First-principles data

Task: estimate the GGA-PBEsol result for TiB3N4 (Pm).
Answer: density of states within about 0.2 eV of the Fermi level 0.205 states/eV per atom

Task: estimate the r2SCAN+D3(BJ) result for HfMoGe (Pnma) (+0.5% uniaxial deformation along [010]).
Answer: density of states within about 0.4 eV of the Fermi level 0.410 states/eV per atom, energy relative to the unstrained cell 0.177 meV/atom and uniaxial stress, positive in tension 0.745 GPa

Task: estimate the MACE-MPA-0 (machine-learned potential) result for CaYSe2 (P4/mmm) (remark: without LO-TO splitting).
Answer: highest zone-center phonon frequency 200 cm-1

Task: estimate the GGA-PBEsol result for Ti6PtGa (Pm-3).
Answer: volume 15.6 Å³/atom

Q: What does EV93 give for lutetium orthovanadate (Cmcm)?
A: The computed smallest direct gap is 3.396 eV.
Measurements on LuVO4 (I41/amd) find a band gap of 3.8 eV (single crystal).

Q: What does MS2 give for Ga2AlBN4 (P-42m)?
A: The volume is 9.8 Å³/atom.

Q: What does r²SCAN give for Y3Ru2Ni (P4/mmm) (biaxially strained by +1% in the (110) plane)?
A: The volume is 19.6 Å³/atom.

Task: estimate the SevenNet-l3i5 (machine-learned potential) result for PdGeTe4 (P2/m) (remark: doubtful: it includes the strain energy of another functional's geometry).
Answer: formation energy -0.13 eV/atom